Simulation summary

Ti3Ta2MoB4 (Amm2, #38) / DFT (r2SCAN) / Ti 3d contribution to N(E_F) in states per eV per Ti atom 0.94 / Ta 5d contribution to N(E_F) in states per eV per Ta atom 0.57 / Mo 4d contribution to N(E_F) in states per eV per Mo atom 0.44 / B 2p contribution to N(E_F) in states per eV per B atom 0.11
LaPt4Bi12 (Im-3, #204) / r2SCAN+rVV10 / La 5d contribution to N(E_F) in states per eV per La atom 1.28 / La 4f contribution to N(E_F) in states per eV per La atom 0.14 / Pt 5d contribution to N(E_F) in states per eV per Pt atom 0.36 / Bi 6s contribution to N(E_F) in states per eV per Bi atom 0.072 / Bi 6p contribution to N(E_F) in states per eV per Bi atom 0.47